First-principles data

Formula & Case & Functional & Remark & Log10 of the reaction probability per collision (100 °C, high-pressure limit) & Log10 of the reaction probability per collision (200 °C, high-pressure limit) & Log10 of the reaction probability per collision (300 °C, high-pressure limit) & Log10 of the reaction probability per collision (400 °C, high-pressure limit) \\
\hline
gas-phase protolysis Cu(iPr-amd) + CH3OH → Cu(CH3O) + HiPr-amd & HiPr-amd: N,N'-diisopropylacetamidine, iPr-amd: N,N'-diisopropylacetamidinate & transition-state theory with Eckart tunneling on ωB97M-V//ωB97X-D3(BJ) & this method missed its lab check on rates; in ωB97M-V at 300 °C it's limited by the products' separation, so only an upper bound; overstated, as the saddle lies below the reactants; the pair may be trapped as a complex & -7.7 & -5.9 & -4.8 & -3.9 \\